DFT results

According to HSE06 on r2SCAN geometries, a Zn atom (with a share of the trapped electrons; neighbours O at 1.96, 1.99 and 2.08 Å; nearest metal Zn at 2.44 Å; 1.65 Å from the defect) at an O vacancy (charge 0; the missing O was bonded to 3 Zn; nearest metals Zn at 1.5 Å, Zn at 1.7 Å, Zn at 1.7 Å, Zn at 2.9 Å and Zn at 3.2 Å) in amorphous ternary oxide containing indium and zinc in a mole ratio of 1 to 2 (remark: such values missed their lab check; a learned potential made the glass) has a quadrupole coupling C_Q of ⁶⁷Zn of 17.3 MHz and a field-gradient asymmetry η of 0.88.

At the HSE06 on r2SCAN geometries level, a Zn atom (bonded to 3 O; 3.19 Å from the defect) at an O vacancy (charge 0; the missing O was bonded to 2 In, 1 Ga and 1 Zn; nearest metals In at 1.8 Å, Zn at 1.9 Å, In at 2.3 Å, Zn at 3.2 Å and Ga at 3.2 Å) in amorphous InGaZnO_x (In/Ga/Zn molar ratio 1/3/2) (remark: such values missed their lab check; a learned potential made the glass; includes a lasting rearrangement of the glass; the sign means little, as η is near 1) shows a quadrupole coupling C_Q of ⁶⁷Zn of 49.3 MHz.

According to HSE06 on r2SCAN geometries, a Zn atom (neighbours O at 1.94, 2.01 and 2.03 Å; H at 1.55 Å; nearest metal In at 2.91 Å; 1.55 Å from the defect) at interstitial H (charge -1; as H on metal; nearest metals Zn at 1.5 Å, Zn at 1.8 Å, Zn at 1.9 Å, Zn at 2.9 Å and Zn at 3.4 Å) in amorphous InGaZnO_x (In/Ga/Zn molar ratio 2/1/3) (remark: such values missed their lab check; a learned potential made the glass; usually not the lowest form at this charge; includes a lasting rearrangement of the glass) has a quadrupole coupling C_Q of ⁶⁷Zn of 21.8 MHz and a field-gradient asymmetry η of 0.77.

According to LAK on r2SCAN geometries, a Zn atom (bonded to 4 O; 3.75 Å from the defect) at interstitial H (charge +1; as a hydroxyl; nearest metals Ga at 2.4 Å, Ga at 2.6 Å, Ga at 2.8 Å, In at 3.1 Å and Zn at 3.1 Å) in amorphous InGaZnO_x (In/Ga/Zn molar ratio 2/1/1) (remark: such values missed their lab check; a learned potential made the glass) has a quadrupole coupling C_Q of ⁶⁷Zn of 29.8 MHz.

At the LAK on r2SCAN geometries level, a Zn atom (bonded to 4 O; 3.69 Å from the defect) at an O vacancy (charge 0; the missing O was bonded to 2 Ga and 1 Zn; nearest metals Ga at 1.5 Å, Ga at 1.6 Å, Zn at 1.6 Å, Zn at 3.7 Å and Ga at 3.8 Å) in amorphous Ga-Zn oxide (Ga:Zn = 2:1) (remark: such values missed their lab check; a learned potential made the glass) shows a quadrupole coupling C_Q of ⁶⁷Zn of 27.2 MHz.

At the DFT (r2SCAN) level, a Zn atom (bonded to 4 O; 2.12 Å from the defect) at an O vacancy (charge +2; the missing O was bonded to 4 Zn; nearest metals Zn at 1.9 Å, Zn at 2.0 Å, Zn at 2.1 Å, Zn at 2.9 Å and Zn at 3.3 Å) in amorphous ternary oxide containing indium and zinc in a mole ratio of 1 to 5 (remark: such values missed their lab check; a learned potential made the glass) shows a quadrupole coupling C_Q of ⁶⁷Zn of -9.7 MHz and a field-gradient asymmetry η of 0.72.

At the HSE06 on r2SCAN geometries level, a Zn atom (bonded to 4 O; 3.77 Å from the defect) at interstitial H (charge -1; as H on metal; nearest metals Zn at 1.6 Å, Zn at 1.8 Å, Zn at 3.0 Å, Zn at 3.0 Å and Zn at 3.2 Å) in amorphous ternary oxide containing gallium and zinc in a mole ratio of 1 to 5 (remark: such values missed their lab check; a learned potential made the glass; usually not the lowest form at this charge) shows a quadrupole coupling C_Q of ⁶⁷Zn of -17.4 MHz.

At the DFT (r2SCAN) level, a Zn atom (bonded to 4 O; 3.79 Å from the defect) at an O vacancy holding one H (charge +1; as H on metal; the missing O was bonded to 1 Ga and 3 Zn; nearest metals Zn at 1.7 Å, Zn at 2.0 Å, Ga at 2.1 Å, Zn at 2.9 Å and Ga at 3.4 Å) in amorphous ternary oxide containing gallium and zinc in a mole ratio of 1 to 1 (remark: such values missed their lab check; a learned potential made the glass) shows a quadrupole coupling C_Q of ⁶⁷Zn of -22.5 MHz and a field-gradient asymmetry η of 0.84.

According to HSE06 on r2SCAN geometries, a Zn atom (bonded to 4 O; 3.01 Å from the defect) at an O vacancy holding one H (charge -1; as H on metal; the missing O was bonded to 1 Ga and 3 Zn; nearest metals Zn at 1.7 Å, Ga at 1.9 Å, Zn at 1.9 Å, Zn at 2.0 Å and Zn at 3.5 Å) in amorphous Ga-Zn oxide (Ga:Zn = 1:2) (remark: such values missed their lab check; a learned potential made the glass; it may ionize in a larger cell; metals trap two of the electrons, and in HSE06 such forms are almost never as stable as charge +1) has a quadrupole coupling C_Q of ⁶⁷Zn of 14.7 MHz.

According to HSE06 on r2SCAN geometries, a Zn atom (neighbours O at 1.84, 1.88 and 1.89 Å; nearest metal Zn at 2.94 Å; 2.34 Å from the defect) at an O vacancy (charge +2; the missing O was bonded to 1 In and 3 Zn; nearest metals Zn at 2.2 Å, In at 2.3 Å, Zn at 2.3 Å, Zn at 2.9 Å and Zn at 3.7 Å) in amorphous In-Ga-Zn oxide (In:Ga:Zn = 5:1:6) (remark: such values missed their lab check; a learned potential made the glass; includes a lasting rearrangement of the glass) has a quadrupole coupling C_Q of ⁶⁷Zn of 57.5 MHz and a field-gradient asymmetry η of 0.06.

According to LAK on r2SCAN geometries, a Zn atom (bonded to 4 O; 3.32 Å from the defect) at an O vacancy with one H 4.0 Å away (charge -1; as H on metal; the missing O was bonded to 1 In, 1 Ga and 1 Zn; the metals nearest to the vacant site are Ga at 1.4 Å, In at 1.7 Å, Zn at 2.2 Å, Zn at 3.3 Å and In at 3.5 Å) in amorphous InGaZnO4 (remark: such values missed their lab check; a learned potential made the glass; metals trap two of the electrons, and in HSE06 such forms are almost never as stable as charge +1; the sign means little, as η is near 1) has a quadrupole coupling C_Q of ⁶⁷Zn of -16.0 MHz.

At the LAK on r2SCAN geometries level, a Zn atom (bonded to 4 O; 3.78 Å from the defect) at an O vacancy holding one H (charge -1; as H on metal; the missing O was bonded to 1 In, 1 Ga and 2 Zn; nearest metals Zn at 1.9 Å, Zn at 2.0 Å, Ga at 2.0 Å, In at 2.2 Å and Zn at 2.8 Å) in amorphous InGaZnO_x (In/Ga/Zn molar ratio 1/3/6) (remark: such values missed their lab check; a learned potential made the glass; it may ionize in a larger cell; metals trap two of the electrons, and in HSE06 such forms are almost never as stable as charge +1) shows a quadrupole coupling C_Q of ⁶⁷Zn of 22.5 MHz.

At the LAK on r2SCAN geometries level, a Zn atom (bonded to 3 O and 1 H; to 4 O without the defect; 1.78 Å from the defect) at an O vacancy with one H 2.2 Å away (charge -1; as H on metal; the missing O was bonded to 2 In and 1 Zn; the metals nearest to the vacant site are In at 1.6 Å, In at 1.8 Å, Zn at 2.3 Å, In at 3.2 Å and In at 3.3 Å) in amorphous In-Zn oxide (In:Zn = 1:1) (remark: such values missed their lab check; a learned potential made the glass; the structure isn't a minimum in HSE06; it may ionize in a larger cell; metals trap two of the electrons, and in HSE06 such forms are almost never as stable as charge +1) shows a quadrupole coupling C_Q of ⁶⁷Zn of 30.5 MHz.

At the HSE06 on r2SCAN geometries level, a Zn atom (bonded to 4 O; 3.50 Å from the defect) at interstitial H (charge -1; as H on metal; nearest metals Zn at 1.7 Å, Zn at 1.7 Å, In at 3.2 Å, In at 3.2 Å and Zn at 3.5 Å) in amorphous InGaZnO_x (In/Ga/Zn molar ratio 2/1/2) (remark: such values missed their lab check; a learned potential made the glass; usually not the lowest form at this charge) shows a quadrupole coupling C_Q of ⁶⁷Zn of 21.4 MHz.

At the LAK on r2SCAN geometries level, a Zn atom (bonded to 4 O and 1 H; to 4 O without the defect; 1.67 Å from the defect) at interstitial H (charge -1; as H on metal; nearest metals Zn at 1.6 Å, Zn at 1.7 Å, Ga at 3.0 Å, Ga at 3.1 Å and Zn at 3.6 Å) in amorphous InGaZnO_x (In/Ga/Zn molar ratio 1/1/4) (remark: such values missed their lab check; a learned potential made the glass; usually not the lowest form at this charge) shows a quadrupole coupling C_Q of ⁶⁷Zn of -15.6 MHz.

At the HSE06 on r2SCAN geometries level, a Zn atom (bonded to 4 O; 3.01 Å from the defect) at an O vacancy holding one H (charge -1; as H on metal; the missing O was bonded to 1 In, 1 Ga and 1 Zn; nearest metals Zn at 2.2 Å, Ga at 2.2 Å, In at 2.5 Å, Ga at 2.8 Å and Zn at 3.1 Å) in amorphous InGaZnO_x (In/Ga/Zn molar ratio 1/4/1) (remark: such values missed their lab check; a learned potential made the glass; it may ionize in a larger cell; metals trap two of the electrons, and in HSE06 such forms are almost never as stable as charge +1) shows a quadrupole coupling C_Q of ⁶⁷Zn of 10.4 MHz.

At the DFT (r2SCAN) level, a Zn atom (bonded to 4 O; 2.83 Å from the defect) at an O vacancy (charge +2; the missing O was bonded to 2 Ga and 1 Zn; nearest metals Ga at 1.6 Å, Ga at 2.4 Å, Zn at 2.8 Å, Ga at 3.4 Å and Ga at 3.6 Å) in amorphous ternary oxide containing gallium and zinc in a mole ratio of 5 to 1 (remark: such values missed their lab check; a learned potential made the glass) shows a quadrupole coupling C_Q of ⁶⁷Zn of 29.5 MHz and a field-gradient asymmetry η of 0.21.

At the LAK on r2SCAN geometries level, a Zn atom (bonded to 5 O at 1.91 to 2.22 Å) in amorphous InGaZnO_x (In/Ga/Zn molar ratio 3/2/1) (undefected host, quenched structure no. 5) (remark: such values missed their lab check; a learned potential made the glass) shows a quadrupole coupling C_Q of ⁶⁷Zn of -14.2 MHz.